monoclinic PdAu3In2 in C2/m, monoclinic by PET-MAD-S 1.6 (machine-learned potential) → wavenumber of the lowest-lying optical phonon at the Brillouin zone centre (negative if imaginary) 30.65 1/cm
Ba2InO3Br in P4/nmm, (100) surface, 6.4 Å film by DFT (r2SCAN) → valence band maximum below the vacuum level 4.75 eV
trigonal Ga2AlNAs2 in P3m1, trigonal, C_N (next to 1 Al), 25% C substitution by HSEsol → electronic density of states near the Fermi level (within about 0.4 eV) 0.120 states/eV per atom
half-Heusler MnIrSn by PET-OMat-S (machine-learned potential) → aggregate compressional wave velocity V_P 3.697 km s⁻¹, isotropic aggregate V_S 1.421 km s⁻¹, elastic Debye temperature θ_D 178.8 K
Fe3Pt2Ni7 in P4/mmm, neutral Pt-on-Ni antisite (next to 4 Fe, 4 Ni and 4 Pt), 48-atom cell by DFT (r2SCAN) → electronic density of states near the Fermi level (within about 0.4 eV) 0.615 states/eV per atom, spin polarisation near the Fermi level -58.57 %, total magnetization of the cell 62.99 Bohr magnetons, maximum spin magnetic moment on a single atom 3.357 Bohr magnetons
tetragonal Ti2NiPtGe2 in P-4m2, tetragonal by HISS → elastic Debye temperature θ_D 417.8 K
orthorhombic Sc2Pd2Ga in Immm, orthorhombic by r²SCAN+SOC → electronic density of states near the Fermi level (within about 0.2 eV) 0.591 states/eV per atom
ScAl2Si2 in P-3m1 by r²SCAN+rVV10 (remark: doubtful: it includes the strain energy of another functional's geometry) → formation enthalpy -0.33 eV/atom
rhombohedral VMoMnFeAl in R3m, rhombohedral, Ga_Al, substituted fraction x = 1/7 by HISS → electronic density of states near the Fermi level (within about 0.4 eV) 0.366 states/eV per atom
monoclinic Mg3Rh2Zn4 in C2/m, monoclinic by PET-OMat-S (machine-learned potential) (remark: without LO-TO splitting) → maximum zone-center phonon frequency (no LO-TO splitting) 305 1/cm
hexagonal Mn4AlC2As in P-6m2, hexagonal by DFT-PBEsol → C13 145.8 GPa, C33 335.6 GPa, C44 108.4 GPa, maximum spin magnetic moment on a single atom 1.654 Bohr magnetons, ν (Hill average) 0.287, aggregate compressional wave velocity V_P 7.072 km s⁻¹
cubic RhF3 in Fd-3m, cubic, V_F⁰, simulation box of 32 atoms by PBE0-1/3 (remark: doubtful: a hybrid seldom loses a moment, so this one has probably kept a false state from its start) → calculated largest eigenvalue gap in the neighborhood of the Fermi level 1.817 eV, calculated highest occupied to lowest unoccupied eigenvalue gap 0.000 eV, total magnetization of the cell 0.000 Bohr magnetons, maximum spin magnetic moment on a single atom 0.000 Bohr magnetons
monoclinic VAlO3(110) surface in P21/m, monoclinic, slab thickness = 10.4 Å by SCAN+rVV10 (remark: not the ground state) → maximum spin magnetic moment on a single atom 1.901 Bohr magnetons
tetragonal ordered Ga0.75Al0.25P0.5As0.5 in P-4m2, tetragonal, Ge_As, substituted fraction x = 1/8 by DFT (r2SCAN) (remark: doubtful) → total magnetization of the cell 0.325 Bohr magnetons, maximum spin magnetic moment on a single atom 0.068 Bohr magnetons
monoclinic Y4ScSe7 in Cm, monoclinic, V_Se⁰ (site 4 of 7), 36-atom supercell, elemental reference states by DFT (r2SCAN) → energy of formation 4.55 eV
Tl2PdCuF6 in I4/mmm, neutral F interstitial, 30-atom cell by WC (remark: doubtful: the average over energy may be far from the value at the Fermi level itself, and can even change the other way) → electronic density of states near the Fermi level (within about 0.4 eV) 0.350 states/eV per atom
Y2HfGa2, (100) slab, ~14 Å thick, indexed on the ordered crystal's axes, outermost Ga replaced by Al by HSE03 → electronic density of states near the Fermi level (within about 0.2 eV) 0.921 states/eV per atom
ZrRhGe in Pnma, (010) surface, 8.0 Å film by DFT (r2SCAN) → surface formation energy 2.17 J m⁻²
hexagonal LuIrSn(10-10) surface in P-62m, hexagonal, slab thickness = 19.3 Å by hybrid DFT (HSE06) (remark: doubtful: it includes the strain energy of another functional's geometry) → surface formation energy 1.56 J m⁻²
orthorhombic CuC2N3 in Cmcm, orthorhombic, Sn_Cu, substituted fraction x = 1/6 by DFT (LDA) (remark: doubtful: it includes the strain energy of another functional's geometry) → substitution energy E_sub 1.16 eV
double perovskite Ba2LuTaO6, Y_Ba, substituted fraction x = 1/8 by DFT (r2SCAN) → substitution energy E_sub 1.84 eV
rhombohedral Ta7Cr in R-3m, rhombohedral, V_Ta⁰ (site 1 of 3), simulation box of 32 atoms by r²SCAN+rVV10 → electronic density of states near the Fermi level (within about 0.4 eV) 1.117 states/eV per atom
hexagonal PdCu3Ga3(0001) surface in P63/m, hexagonal, slab thickness = 10.4 Å by DFT (r2SCAN) → electronic density of states near the Fermi level (within about 0.2 eV) 0.381 states/eV per atom
InGa5Te4S2 in Cm by PBEsol+D3 (remark: doubtful: it includes the strain energy of another functional's geometry) → formation enthalpy -0.43 eV/atom